r²SCAN gives an O atom (bonded to 2 In and 1 Ga; 2.83 Å from the defect) at an O vacancy holding two H (charge 0; as two H on metals; the missing O was bonded to 2 In and 2 Ga; nearest metals Ga at 2.2 Å, Ga at 2.2 Å, In at 2.3 Å, In at 2.8 Å and In at 3.4 Å) in amorphous In-Ga-O with In:Ga = 1:1 (remark: not checked against measurements; a learned potential made the glass; with the core hole its sign may differ) a ΔE$_B$(O 1s, initial state) with respect to the pristine-film O average of -0.32 eV and an initial-state ΔBE(O 1s) vs. the same atom without the defect of -0.12 eV.
GGA-PBEsol gives diffusion of the pair of substitutional S and a vacancy on Al sites along the coincidence interface of Al3Sc(111) with Ta-terminated WC-type TaN(0001) (matched at 1:4 surface cells, rotated by 0°, TaN strained by -1.6% and -1.6%) (remark: the same calculation in r2SCAN missed its lab check; an idealized interface) a ΔE$_{seg}$ (reference: same defect in bulk Al$_3$Sc, negative = segregation favored) of -0.11 eV.
r2SCAN+rVV10 gives Ruddlesden-Popper Sr4Hf3O10 ((001) film at 0% biaxial strain, space group P21/c) (remark: not checked against measurements; the Ruddlesden-Popper cell can't hold tilts that may lower it) a strain energy with respect to the stress-free structure of 0.0 meV per formula unit and a mean in-plane stress σ$_∥$ (tension positive) of 0.0 GPa.
r2SCAN+rVV10 predicts that WCl$_5$ adsorbed at the fluorinated (10$\bar{1}$0) face of wurtzite ZnO, 11.9 F per square nanometre (molecular adsorption, coverage 0.75 nm⁻²) (remark: partly dissociated, with a bond stretched by over 18%; the surface is metastable, as it has a lower form; at best metastable, as a reacted form is lower in r2SCAN+rVV10; a bond of the surface opens) has a shortest Cl(adsorbate)-Zn(surface) bond length of 2.32 Å, a shortest W(adsorbate)-O(surface) bond length of 1.83 Å and a largest change in d(W–Cl) from the free to the adsorbed molecule of 0.496 Å.
HSE06 on r2SCAN geometries gives a Zn atom (bonded to 4 O; 3.73 Å from the defect) at an O vacancy with one H 4.4 Å away (charge +1; as H on metal; the missing O was bonded to 2 Ga and 1 Zn; the metals nearest to the vacant site are Ga at 1.8 Å, Ga at 2.0 Å, Zn at 2.7 Å, Zn at 2.9 Å and Zn at 3.2 Å) in amorphous InGaZnO4 (cooled at 3 K/ps) (remark: such values missed their lab check; a learned potential made the glass) a C_Q (e²qQ/h) of ⁶⁷Zn of -22.9 MHz.
r2SCAN+rVV10 gives one Zn adatom on TiN(111) fully covered with NH at the bulk-continuation N sites (remark: an idealized termination) a closest H separation at the diffusion saddle point (lowest-barrier hop) of 2.52 Å, an adatom height at the transition state of the easiest hop, relative to the clean surface's outermost atom of 1.95 Å, a Bader charge at the saddle point of the lowest-barrier hop of 0.03 e and a magnitude of the adatom's Hirshfeld spin moment at the transition state of the lowest-barrier hop of 0.00 Bohr magnetons.
PBEsol on r2SCAN geometries gives Cu-for-Ta substitution in amorphous Ta$_{50}$N$_{32}$O$_{18}$ (sample mean, one value per site) (remark: not checked against measurements; a learned potential made the glass; only 2 sites gave a value; sites were chosen for an easy hop of the host's atom) a vacancy binding energy, E$_b$, with a neighbouring Ta vacancy (positive if attractive) of -0.07 eV.
rev-vdW-DF2 gives HCOO adsorbed on Ru(10$\bar{1}$5) in the presence of 1.8 preadsorbed ethylbenzene molecules per nm² (1.69 nm² cell, PhEt: ethylbenzene) (remark: this method missed its lab check on clean surfaces) a ΔE$_{form}$ with H$_2$O, CH$_4$ and H$_2$ gases as the energy reference of -0.25 eV.
r2SCAN on HSE06 geometries predicts that Zr on In's site next to interstitial O in bixbyite In2O3 (Ia-3) (charge 0, spin 1/2, on the In site with 6 O at a mean 2.19 Å, about C1 symmetry, nucleus: In with 6 O at 2.12 to 2.27 Å, 2.59 Å from the atom with the most spin) (remark: this charge is never the stable one) has a site spin magnetisation (Voronoi-cell integration) of 0.002 electrons.
HSE gives Zn on Si's site near the interface of pseudomorphic Si0.75Ge0.25 on Si(001) (2.0 Å into the Si from interface 1, at a site bonded to 4 Si) (remark: one site in one model) a total spin magnetisation in charge state 0 of 0.00 Bohr magnetons, a shortest bond distance from the Zn atom, to a neighbouring Si, charge state 0 of 2.338 Å and an IAO charge of the Zn atom, charge state 0 of 1.21 e.
PBE0-D3(BJ)/SMD//B3LYP-D4 predicts that Si-Si bond cleavage in Si(SiH$_3$)$_2$(OH)-SiH$_3$ (a cluster model of silicon) by OH⁻ in aqueous solution (1 M etchant, 4 more waters treated explicitly, associative channel) (remark: this method missed its lab check) has a Gibbs energy ΔG of the post-reactive complex relative to the reactants at infinite separation (25 °C) of -81.8 kJ mol⁻¹.
HSE06 on r2SCAN+rVV10 geometries predicts that Sc-doped antipolar orthorhombic Pbca Hf$_{0.5}$Zr$_{0.5}$O$_2$ with 12.5% Sc on the cation sites and 3.12% charge-compensating O vacancies on the O sites (coherent with the (001) plane of the polar phase at -2% biaxial strain, in its own most stable orientation, one SQS supercell (Hf$_{14}$Zr$_{14}$Sc$_4$O$_{62}$)) (remark: not checked against measurements; the polar phase is strongly distorted) has an energy difference from the polar Pca2_1 film, E − E$_{film}$(Pca2_1) of -35.3 meV per formula unit.
r2SCAN on HSE06 geometries gives a Zn atom occupying a Zr lattice site (Zn$_{Zr}$) in monoclinic zirconia (charge -1, spin 1/2, about C1 symmetry, nucleus: Zr with 7 O at 2.06 to 2.28 Å, 2.13 Å from the atom with the most spin) (remark: this charge is never the stable one; the isotropic part is numerically unsure by about 3 MHz; the isotropic part lacks core polarization; in a test radical the isotropic part was over 25% off the all-electron value) an isotropic hyperfine parameter a for zirconium-91 of 10.1 MHz.
rev-vdW-DF2 predicts that the sublimation Hf2(C7H17N2O)2(OEt)6(s) → Hf2(C7H17N2O)2(OEt)6(g) (C7H17N2O has SMILES CN(C)CC([O-])CN(C)C) (ordered model of a disordered molecular solid, space group P$\bar{1}$, 2 formula units in the primitive cell, assumed isostructural with the titanium analog) (remark: this method missed its lab check on differences between like compounds; this functional's sublimation energies depend on the pseudopotentials) has a static sublimation energy without vibrational contributions of 196.6 kJ mol⁻¹, an enthalpy of sublimation at 298 K, estimated as the static sublimation energy minus 2RT of 191.6 kJ mol⁻¹, a negative of the intermolecular lattice energy of 206.7 kJ mol⁻¹ and an energy change upon gas-phase geometry optimization of a molecule extracted from the crystal of -10.2 kJ mol⁻¹.
optB88-vdW//rev-vdW-DF2 gives the reaction SiN(CH2CH(CH3)(O))(CH3)2* → dmap* + Si* on Ni(111) (dmap: 1-dimethylamino-2-propoxide) (remark: the same calculation in rev-vdW-DF2 missed its lab check) an E$_{TS}$ − E$_{IS}$, with the adsorbed reactant as initial state of 0.24 eV.
RPBE//rev-vdW-DF2 predicts that the reaction Ni(acac)2(g) + 1/2 Si2H6(g) → NiSi(s) + 2 Hacac(g) + 1/2 H2(g) (Hacac: acetylacetone (enol), acac: acetylacetonate) (remark: this method missed its lab check, putting depositions too far uphill) has a ΔE$_{el}$ for the reaction of -1.62 eV, a reaction Gibbs energy at 200 °C with all gaseous species at partial pressures of 1 bar of -2.28 eV, a reaction Gibbs energy at 300 °C with all gaseous species at partial pressures of 1 bar of -2.42 eV and a reaction Gibbs energy at 400 °C with all gaseous species at partial pressures of 1 bar of -2.56 eV.